Computed values

When cubic NaCaHgBi (F-43m) is calculated with r2SCAN+rVV10, the formation energy is -0.67 eV per atom.
When tetragonal TiCu2 (I4/mmm) is calculated with DFT-r2SCAN, the unscreened free-electron (Drude) plasma energy is 2.88 eV, the unscreened plasma energy (minimum over polarisation directions) is 2.06 eV, the position of the lowest plasmon resonance is 13.74 eV, the solar absorptivity of the opaque material is 47 %, the daylight transmittance of a 10 nm film is 24 % and the width of the energy range where the principal components of Re ε differ in sign is 0.00 eV.
When tetragonal Ga14AlSn (P4/mmm) is calculated with DFT-r2SCAN, the reflectance at a wavelength of 450 nm is 93 %, the reflectance at a wavelength of 550 nm is 93 %, the reflectance at a wavelength of 633 nm is 93 % and the reflectance at a wavelength of 650 nm is 93 %.
When tetragonal EuNi2Si2N (I4/mmm) is calculated with DFT-r2SCAN, the electronic DOS at the Fermi energy is 0.36 per eV per atom.
When tetragonal La2Cu3InGe4 (P-4m2) is calculated with DFT-r2SCAN, the partial DOS of Ge 4p states at E_F per eV and Ge atom is 0.18.
We ran DFT-r2SCAN on orthorhombic Sc2ZrRu (Imm2) and found that its EFG V_zz (Zr) is 7.98 ×10²¹ V/m², its Zr-site field-gradient asymmetry parameter is 0.11, its unsigned quadrupole coupling constant (QCC) of Zr is 34.0 MHz, its highest NQR transition frequency for Zr is 10.2 MHz, its EFG V_zz (Ru) is -11.5 ×10²¹ V/m² and its Ru-site field-gradient asymmetry parameter is 0.72.
We ran DFT-r2SCAN on monoclinic Ba8PtAg2In (P2/m) and found that its DOS at E_F with SOC is 0.95 per eV per atom.
When rhombohedral Y3Cu7Zn2 (R-3m) is calculated with DFT-r2SCAN, the ρλ figure of merit along the worst transport axis is 18.7 ×10⁻¹⁶ Ω m².
We ran DFT-r2SCAN on ScNi2Sn (P63/mmc) and found that its partial DOS of Sc 3d states at E_F per eV and Sc atom is 0.25, its partial DOS of Ni 3d states at E_F per eV and Ni atom is 0.35, its partial DOS of Sn 5s states at E_F per eV and Sn atom is 0.012 and its partial DOS of Sn 5p states at E_F per eV and Sn atom is 0.24.
We ran DFT-r2SCAN on trigonal LuCuS2 (P3m1) and found that its K_0 is 84 GPa.
When Y4SnSbTe2 (P2/m) is calculated with r2SCAN+rVV10, the small-sphere absorption in water over the 400–700 nm range is 14 μm²/μm³ and the small-sphere absorption in water over the 700–1350 nm range is 6.5 μm²/μm³.
We ran DFT-r2SCAN on rhombohedral RhTi3Se6 (R-3) and found that its interband part of Im ε(ω) at a photon energy of 0.5 eV is 55, its interband part of Im ε(ω) at a photon energy of 0.75 eV is 36, its interband part of Im ε(ω) at a photon energy of 1 eV is 20, its interband part of Im ε(ω) at a photon energy of 1.25 eV is 12, its interband part of Im ε(ω) at a photon energy of 1.5 eV is 13 and its interband part of Im ε(ω) at a photon energy of 2 eV is 10.
When tetragonal TiMnPt2 (P4/mmm) is calculated with DFT-r2SCAN, the partial DOS of Ti 3d states at E_F per eV and Ti atom is 1.52, the partial DOS of Mn 3d states at E_F per eV and Mn atom is 0.74 and the partial DOS of Pt 5d states at E_F per eV and Pt atom is 0.19.
When monoclinic Ti4Mn2Ga3C3 (C2/c) is calculated with DFT-r2SCAN, the Mn local moment is 2.72 μB.
When trigonal K3Lu(PO4)2 (P-3) is calculated with r2SCAN shifted to the HSE06 gap, the n_∞ is 1.61, the clamped-ion dielectric permittivity ε(∞) is 2.60, the index of refraction at 589 nm is 1.63, the optical anisotropy Δn in the long-wavelength limit is 0.008, the Δn(589 nm) is 0.008 and the V_d is 71.
We ran r2SCAN + SOC on monoclinic RbHg3Cl7 (C2/m) and found that its spin splitting of the valence band is 0.00 meV, its linear spin-splitting coefficient for holes is 0.00 eV Å, its energy separation of the spin-split conduction bands is 0.00 meV and its coefficient α of the linear-in-k spin splitting in the conduction band is 0.00 eV Å.